First-principles data

| Formula | System | Theory | Remark | Result |
|---|---|---|---|---|
| SiOCH, modeled as methylated amorphous SiO$_{2}$ with 2.8 Si-CH$_{3}$ and 1.4 OH per nm² | bis(cyclopentadienyl)dihydridomolybdenum adsorbed, lateral cell area 1.45 nm², under 10 Pa of gas | transition-state theory on optB88-vdW//r²SCAN+rVV10 | not checked against measurements; one patch of a glass that a learned potential made; the slab may have a lower form | base-10 logarithm of the equilibrium fractional coverage of the intact adsorbate at 250 °C, without reactions -4.1 |
| bare Co(0001) | Mo(C6H6)2 adsorbed, 0.84 nm² cell, gas at 10 Pa | transition-state theory on rev-vdW-DF2//r²SCAN+rVV10 | this method missed its lab check on desorption; a structure isn't fully relaxed; crowded by its periodic images; the adsorbed molecule has a nearly broken bond | base-10 logarithm of the equilibrium fractional coverage of the intact adsorbate at 250 °C, without reactions 0.0 |
| bare W(110) surface | tetrakis(dimethylamido)hafnium adsorbed on a full inhibitor layer of pyrrole (bound by pyrrole → C4H4N* + ½ H2; 4.7 per nm²), lateral cell area 1.48 nm², under 10 Pa of gas | transition-state theory on optB88-vdW//r²SCAN+rVV10 | not checked against measurements; with estimated vibrations | base-10 logarithm of the equilibrium fractional coverage of the intact adsorbate at 250 °C, without reactions -3.8 |
| a-Si$_{3}$N$_{4}$ surface bearing 4.3 NH$_{2}$ groups and 4.3 NH groups per nm² | tricarbonyl(trimethylenemethane)ruthenium adsorbed on a full inhibitor layer of acetylacetone (enol) (bound by Hacac + NH2* → C5H7O2* + NH3; 3.4 per nm²), less one molecule per cell,, lateral cell area 1.16 nm², under 10 Pa of gas | transition-state theory on optB88-vdW//r²SCAN+rVV10 | not checked against measurements; one patch of a glass that a learned potential made; the slab has a lower form; with estimated vibrations | base-10 logarithm of the equilibrium fractional coverage of the intact adsorbate at 250 °C, without reactions -5.8 |
| bare Ru(0001) surface | tricarbonyl(2,3-dimethylbutadiene)ruthenium adsorbed on a full inhibitor layer of butanethiol (bound by BuSH → C4H9S* + ½ H2; 5.7 per nm²), lateral cell area 1.57 nm², under 10 Pa of gas | transition-state theory on rev-vdW-DF2//r²SCAN+rVV10 | not checked against measurements; with estimated vibrations | base-10 logarithm of the equilibrium fractional coverage of the intact adsorbate at 250 °C, without reactions -11.6 |
| amorphous HfO$_{2}$ with 6.7 OH/nm² | trichloro(cyclopentadienyl)hafnium adsorbed on a full inhibitor layer of bis(dimethylamino)dimethylsilane (bound by SiMe2(NMe2)2 + H* → SiC4H12N* + C2H7N; 1.7 per nm²), lateral cell area 1.19 nm², under 10 Pa of gas | transition-state theory on rev-vdW-DF2//r²SCAN+rVV10 | not checked against measurements; one patch of a glass that a learned potential made; with estimated vibrations | base-10 logarithm of the equilibrium fractional coverage of the intact adsorbate at 250 °C, without reactions -10.0 |
| pristine (100) surface of TiN | MoO2Cl2 adsorbed on a full inhibitor layer of butanal (bound by butanal → C4H7O* + ½ H2; 5.6 per nm²), less one molecule per cell,, lateral cell area 1.78 nm², under 10 Pa of gas | transition-state theory on optB88-vdW//r²SCAN+rVV10 | not checked against measurements; with estimated vibrations | base-10 logarithm of the equilibrium fractional coverage of the intact adsorbate at 400 °C, without reactions -1.6 |
| amorphous Al$_{2}$O$_{3}$ with 7.2 OH/nm² | dicarbonyl(cyclopentadienyl)cobalt adsorbed, lateral cell area 1.11 nm², under 10 Pa of gas | transition-state theory on rev-vdW-DF2//r²SCAN+rVV10 | not checked against measurements; includes a surface proton's move; one patch of a glass that a learned potential made; the slab has a lower form | base-10 logarithm of the equilibrium fractional coverage of the intact adsorbate at 250 °C, without reactions -7.6 |
| bare Cu(111) surface | methoxo(methyl)bis(methylcyclopentadienyl)hafnium adsorbed on a full inhibitor layer of pyridine (bound by pyridine → C5H4N* + ½ H2; 4.7 per nm²), less one molecule per cell,, lateral cell area 1.48 nm², under 10 Pa of gas | transition-state theory on optB88-vdW//r²SCAN+rVV10 | not checked against measurements; with estimated vibrations | base-10 logarithm of the equilibrium fractional coverage of the intact adsorbate at 250 °C, without reactions -4.0 |
| bare Mo(110) surface | butanal adsorbed, lateral cell area 1.12 nm², under 10 Pa of gas | transition-state theory on rev-vdW-DF2//r²SCAN+rVV10 | this method missed its lab check on desorption | base-10 logarithm of the equilibrium fractional coverage of the intact adsorbate at 250 °C, without reactions 0.0 |
| AlN(0001), with NH2 on three in four of the top Al atoms and NH3 on the rest | bis(tert-butylimido)bis(dimethylamido)molybdenum adsorbed, 1.00 nm² cell, gas at 10 Pa | transition-state theory on ωB97M-V//r²SCAN+rVV10 | not checked against measurements; crowded by its periodic images; the polar slab has an unscreened field | base-10 logarithm of the equilibrium fractional coverage of the intact adsorbate at 250 °C, without reactions -5.3 |
| amorphous Ta$_{2}$O$_{5}$ with 4.7 OH/nm² | MoO2Cl2 adsorbed on a full inhibitor layer of acetic acid (bound by AcOH + OH* → C2H3O2* + H2O; 3.9 per nm²), lateral cell area 1.27 nm², under 10 Pa of gas | transition-state theory on ωB97M-V//r²SCAN+rVV10 | not checked against measurements; one patch of a glass that a learned potential made; the slab has a lower form; with estimated vibrations | base-10 logarithm of the equilibrium fractional coverage of the intact adsorbate at 400 °C, without reactions -4.2 |